Formula & Space group & System & Method & Remark & Result \\
\hline
β-Si$_{3}$N$_{4}$ & P6$_{3}$/m & rhodium interstitial defect (Rh$_{i}$), net magnetization 0 μB (q = -1), 1 μB (q = -2) & DD-r²SCAN & one charge is never the lowest (negative U); such values missed their lab check & relaxation energy (charge -1, from the geometry of charge -2) 1.03 eV; Huang Rhys factor (charge -1, from the geometry of charge -2) 26; effective phonon energy (charge -1, along the -1/-2 configuration coordinate) 34 meV; relaxation energy (charge -2, from the geometry of charge -1) 1.05 eV; Huang Rhys factor (charge -2, from the geometry of charge -1) 25; effective phonon energy (charge -2, along the -1/-2 configuration coordinate) 37 meV \\
Os & P6$_{3}$/mmc & - & r2SCAN & not checked against measurements & bulk ballistic conductance per area at 300 K (along [2-1-10]) 1.17 ×10¹⁵ S/m² \\
low-density a-InGaZnO$_{4}$ model with ρ = 5.53 g·cm⁻³ & - & O atom (neighbours Ga at 1.85 Å (which has 4 O), In at 2.07 Å (4 O), In at 2.16 Å (5 O); 2.84 Å from the defect) at an O vacancy (charge +2; the missing O was bonded to 1 In, 1 Ga and 1 Zn; nearest metals Ga at 1.8 Å, Zn at 1.8 Å, In at 2.2 Å, Zn at 2.8 Å and Zn at 3.3 Å) & r²SCAN with half a core hole & such values missed their lab check; a learned potential made the glass & shift of the onset of the O K-edge absorption (relative to the same atom without the defect) -0.62 eV; shift of the centroid of the O K-edge absorption (relative to the same atom without the defect) -0.02 eV \\
single B dopant replacing a host atom 2.2 Å under the Rh(111) surface & - & structural relaxation displaces boron from the site & rev-vdW-DF2 & - & height of B above the clean surface's top atoms -1.35 Å; displacement of B from the lattice site 1.29 Å; distance from B to the nearest Rh 2.01 Å; Bader charge of B 0.42 e; largest displacement of a host atom 0.11 Å \\
the reaction RuO3(OH)* + H* → RuO3* + H2O* on Ru(0001) & - & - & RPBE//rev-vdW-DF2 & this method puts whole depositions too far uphill & reaction energy (each species adsorbed separately) -0.41 eV \\
MoBr$_{4}$ on B-precovered Mo(110) (23.2 B/nm²) & - & periodic surface cell of 1.12 square nanometres & r²SCAN+rVV10//rev-vdW-DF2 & the same calculation in rev-vdW-DF2 missed its lab check on clean surfaces; an adsorbed state may be short-lived; it may split as it lands; it binds differently on the clean surface & change in adsorption energy from the clean surface (positive if weaker) 5.94 eV \\
gas-phase ion-pair formation e⁻ + WO2(OH)(OtBu) → WO(OH)(OtBu)⁺ + O⁻ + e⁻ & - & - & B2GP-PLYP-D3(BJ)//ωB97X-D3(BJ) & not checked against measurements & thermochemical threshold energy at 0 K 12.93 eV \\
an isolated pair of neutral Pd and Pt atoms & - & lowest electronic state found, spin-unrestricted & scalar-relativistic r²SCAN & - & net number of unpaired spins (1.3 Å apart) 4; net number of unpaired spins (1.4 Å apart) 2; net number of unpaired spins (1.5 Å apart) 2; net number of unpaired spins (1.6 Å apart) 2; net number of unpaired spins (1.8 Å apart) 2; net number of unpaired spins (2 Å apart) 2 \\
Si & - & carbon–arsenic complex (C$_{i}$–As$_{Si}$), charge +1, C1 symmetry, local vibrational mode: the highest of 2 & HSE06 at r²SCAN's lattice & - & harmonic wavenumber (64-site cell, one k-point) 995 cm-1 \\
Rh atom occupying an Ta site in amorphous Ta$_{4}$N & - & sample mean, one value per site & RPBE on r²SCAN geometries & not checked against measurements; a learned potential made the glass & substitution energy (against bulk Rh and bulk Ta) -0.10 eV \\
reaction SiOCH(CH2N(CH3)2)(CH3)* → dmap* + Si* on Ni/Si-terminated NiSi(010) (axes b < a < c) & - & dmap: 1-dimethylamino-2-propoxide & rev-vdW-DF2 & - & O-Si distance in the transition state (breaking bond) 1.73 Å; magnitude of the transition state's imaginary frequency (rigid slab) 97 cm-1; net Bader charge on the adsorbate in the transition state 0.11 e; zero-point correction to the forward barrier -0.02 eV \\
gas-phase reaction [Mg(nPr)2]2 → 2 Mg(nPr)2 & - & - & ωB97M-V//PBE0-D3(BJ) & not checked against measurements & dissociation enthalpy at 298 K 115.2 kJ/mol; Gibbs energy of reaction at 298 K and 1 bar 55 kJ/mol; Gibbs energy of reaction at 500 K and 1 bar 12 kJ/mol; Gibbs energy of reaction at 700 K and 1 bar -30 kJ/mol \\
gas-phase dissociative ionization e⁻ + Nb(OEt)3 → Nb(OEt)2 + OEt⁺ (rearranged) + 2 e⁻ & - & - & r²SCAN-D4//ωB97X-D3(BJ) & not checked against measurements & thermochemical threshold energy at 0 K 10.24 eV \\
gas-phase reaction SiMe3(NH2) → SiMe2(NH2) + Me & - & - & a collision-limit estimate on PBE0-D3(BJ) & not checked against measurements & log10 of an upper bound on the high-pressure rate constant in s⁻¹ (200 °C) -22.1; log10 of an upper bound on the high-pressure rate constant in s⁻¹ (300 °C) -15.0; log10 of an upper bound on the high-pressure rate constant in s⁻¹ (400 °C) -10.1 \\
gaseous PtCl2⁺ & - & quartet, cation of: platinum dichloride & B2GP-PLYP-D3(BJ)//ωB97X-D3(BJ) & - & electronic energy of the doublet relative to the quartet 0.11 eV \\
gaseous tungsten hexachloride (WCl6) & - & W atom (bonded to 6 Cl), single molecule in vacuum & PBEsol ΔSCF on r²SCAN+rVV10 geometries & its lab check passed, but lacked some of these elements; its calibration, in a metal, may not carry over; functionals disagree widely; less sure for a transition metal in a compound & core-level W 4f7/2 binding energy (from the vacuum level, calibrated to one measured line) 42.62 eV \\
In_Ti defect 4.7 Å beneath the Si-terminated (111) surface of C54-TiSi$_{2}$ & - & lattice parameters a < b < c & RPBE on rescaled rev-vdW-DF2 geometries & the same calculation in rev-vdW-DF2 missed its lab check on pure metals; the clean surface is partly reconstructed & substitution energy (In taken from gaseous InH3 minus 3/2 H2, Ti returned to solid Ti) 2.49 eV \\
amorphous In-Ga-Zn oxide (In:Ga:Zn = 4:2:3) & - & O atom (bonded to 3 In; 2.79 Å from the defect) at an O vacancy holding one H (charge +1; as H on metal; the missing O was bonded to 3 In; nearest metals In at 2.0 Å, In at 2.5 Å, Zn at 2.8 Å, In at 2.9 Å and In at 3.3 Å) & r2SCAN & such values missed their lab check; a learned potential made the glass & quadrupole coupling C_Q of ¹⁷O 5.63 MHz; field-gradient asymmetry η 0.72 \\
clean W(110) & - & inhibitor layer of pyrrole (bound by pyrrole → C4H4N* + ½ H2), 1.48 nm² periodic slab model & optB88-vdW//r²SCAN+rVV10 & r2SCAN+rVV10 missed its lab check on layers' densities and losses & reaction energy per added molecule (from 0 to 0.7 per nm²) -1.70 eV; reaction energy per added molecule (from 0.7 to 1.3 per nm²) -1.68 eV; reaction energy per added molecule (from 1.3 to 2 per nm²) -1.52 eV; reaction energy per added molecule (from 2 to 2.7 per nm²) -1.41 eV; reaction energy per added molecule (from 2.7 to 3.4 per nm²) -0.47 eV; reaction energy per added molecule (from 3.4 to 4 per nm²) -0.58 eV \\
dehydrated surface of amorphous SiO$_{2}$ bearing strained, exposed Si centers and 1.4 free OH groups per square nanometer & - & reaction O-H* + SiHCl3 → O-SiHCl2* + HCl, supercell area 1.45 nm², p$_{gas}$ = 10 Pa & transition-state theory on ωB97M-V//r²SCAN+rVV10 & r2SCAN+rVV10 missed its lab check on sticking probabilities; a higher saddle may lie on the way; one patch of a glass that a learned potential made; the slab has a lower form; with estimated vibrations & log10 of the net rate per site in s⁻¹, ignoring competing reactions (150 °C) -5.3; log10 of the net rate per site in s⁻¹, ignoring competing reactions (250 °C) -4.4; log10 of the net rate per site in s⁻¹, ignoring competing reactions (350 °C) -3.7; log10 of the net rate per site in s⁻¹, ignoring competing reactions (450 °C) -3.3 \\
thermal ALD of NiAl on Al/Ni-terminated NiAl(110) from Ni(tmeda)Cl2, then Al(CH3)3, then H2 & - & doses: 10 Pa for 2 s then 100 Pa for 10 s then 100 Pa for 10 s, with 5 s purges, tmeda: tetramethylethylenediamine & a mean-field microkinetic model on optB88-vdW//rev-vdW-DF2 (worse than guessing on published processes) & this model missed its lab check; the model has no sink for the precursor's carbon, so any that stays limits growth; self-limited growth, off the film's composition, with solid C favoured; not yet steady & net Al growth per cycle (100 °C) 0.00 atoms/nm²; net Ni growth per cycle (100 °C) 2.0 atoms/nm² \\
clean TiN(100) surface & - & ordered monolayer of the phosphonic acid C12H27O3P (R-PO(OH)2 → RPO3H* + ½ H2, R = dodecyl), areal density 3.2 nm⁻², 2-molecule supercell & rev-vdW-DF2 & not checked against measurements & reaction energy per molecule (from the uncoated surface and the gas, negative if favourable) -3.91 eV; reaction energy per area (from the uncoated surface and the gas, negative if favourable) -12.5 eV/nm²; work function of the uncoated surface 3.18 eV \\
a-SiO_x with x = 1.75 (simulation cell: Si$_{40}$O$_{70}$) & - & reaction Si-O + NH3 → Si-NH2 + H-O of one molecule with one Si-O bond, one representative reaction site, 1.63 Å bond, target Si linked to 3 O and 1 Si, leaving-group O linked to 2 Si at 144° to that bond & PBE0-D3(BJ) on r²SCAN+rVV10 geometries & not checked against measurements; the glass is a bond-switching model & energy of the molecule beside the bond before it reacts (relative to the free gas and the empty glass) -0.50 eV \\
a free-standing (10-10) film of 6 cation layers cut from α (corundum, R-3c) Ga2O3 & - & indexed on a 5.0 × 5.0 × 13.4 Å cell, bare & r²SCAN+rVV10 & not checked against measurements & surface energy (mean of both faces) 2.00 J/m²; energy relative to the bulk β (C2/m) phase 695.8 meV per cation; energy of the crystal that it was cut from relative to the bulk β (C2/m) phase -1.3 meV per cation; magnitude of the difference between its faces' vacuum levels 0.00 eV \\
polar orthorhombic (Pca21) ZrO$_{2}$ with Al on 6.25% of the cation sites and Ta on 6.25% of the cation sites & - & zero external stress, one Zr$_{28}$Al$_{2}$Ta$_{2}$O$_{64}$ SQS supercell, one domain, index 1 for the long axis and 3 for the polar axis, pointing along P relative to fluorite & r²SCAN+rVV10 & not checked against measurements & elastic constant C11 320 GPa; elastic constant C22 377 GPa; elastic constant C33 380 GPa; elastic constant C23 126 GPa; elastic constant C13 91 GPa; elastic constant C12 120 GPa \\
non-crystalline In-Ga oxide of metal composition In:Ga = 1:5 & - & Ga atom (neighbours O at 1.81, 1.86 and 1.87 Å; nearest metal Ga at 2.69 Å; 1.21 Å from the defect) at an O vacancy (charge +1; the missing O was bonded to 3 Ga; nearest metals Ga at 1.2 Å, Ga at 1.8 Å, Ga at 3.3 Å, Ga at 3.6 Å and Ga at 3.6 Å) & r2SCAN & a learned potential made the glass; this form is never the stable one in HSE06 & net s spin on the atom (in its PAW sphere) 0.060 electrons; net p spin on the atom (in its PAW sphere) 0.058 electrons; net d spin on the atom (in its PAW sphere) 0.016 electrons \\
ligand-loss step Al(N(CH$_{3}$)$_{2}$)3Cl(ad) → Al(N(CH$_{3}$)$_{2}$)2Cl(ad) + N(CH$_{3}$)$_{2}$(ad) on the Al-terminated Al$_{3}$Ta(110) slab & - & - & harmonic transition-state theory on rev-vdW-DF2 & this method missed its lab check on barriers; the barrier may be too low, as DFT didn't follow the whole path & log10 of the forward rate constant in s⁻¹ (200 °C) 10.2; log10 of the forward rate constant in s⁻¹ (300 °C) 10.7; log10 of the forward rate constant in s⁻¹ (400 °C) 11.0; log10 of the backward rate constant in s⁻¹ (300 °C, per site at unit coverages) 1.1 \\
amorphous Ta2O5 with 4.7 OH per nm² & - & reaction O-H* + MoCl5 → O-MoCl4* + HCl at a full inhibitor layer of acetylacetone (enol) (bound by Hacac + OH* → C5H7O2* + H2O; 3.1 per nm²), less one molecule per cell,, 1.27 nm² cell, gas at 10 Pa & transition-state theory on optB88-vdW//r²SCAN+rVV10 & not checked against measurements; one patch of a glass that a learned potential made; the slab has a lower form; with estimated vibrations & Arrhenius activation energy of the reaction from the adsorbed state (400 °C) 0.65 eV; log10 of the rate constant of the reaction from the adsorbed state in s⁻¹ (400 °C) 8.3; log10 of the reverse rate constant in s⁻¹ (400 °C) 6.5; log10 of the rate constant of desorption of the gaseous product in s⁻¹ (400 °C) 12.9; log10 of the reaction probability per collision (400 °C) 0.0 \\
S-doped GaAs (F-43m, 6.25% of As sites substituted, 1.4×10²¹ cm⁻³) & - & periodic neutral impurities, r2SCAN lattice of the undoped host, spin-orbit coupling neglected & LAK on r²SCAN geometries & not checked against measurements; the sampled k-points may miss some valleys & Fermi level above the conduction band edge (undoped host with as many electrons in jellium) 0.697 eV \\
third transition state in the aqueous cleavage of the Si-Ge bond of Si(GeH3)(OH)2-GeH3 (a cluster model of SiGe) by F⁻ & - & 3 further explicit waters, etchant at 1 mol/L, associative path; at this point: H transfer & B3LYP-D4/C-PCM & - & Si-Ge distance (bond to the leaving group) 4.155 Å; magnitude of the imaginary frequency 1330 cm-1 \\
GaN & - & calcium dopant on a gallium site (CaGa), under the most favourable growth conditions for the dopant, Δμ_Ca = -1.25 eV and Δμ_Ga = -0.27 eV relative to the elemental phases & r²SCAN with HSE06 band edges + a polaron self-interaction correction & not converged with the cell's size; not checked against measurements & formation energy with Fermi level at valence band top (charge 0) 3.10 eV \\
vacant O site in amorphous In–Ga–Zn oxide (In:Ga:Zn = 2:1:1) & - & 171-atom cell, configuration 5 & DD-PBE0 + transition-state theory with r²SCAN prefactors & a learned potential made the glass; not checked against measurements & activation energy of the defect's diffusivity (charge +2, 100 to 400 °C) 1.50 eV; log10 of the diffusivity's Arrhenius prefactor in cm²/s (charge +2, 100 to 400 °C) -1.4 \\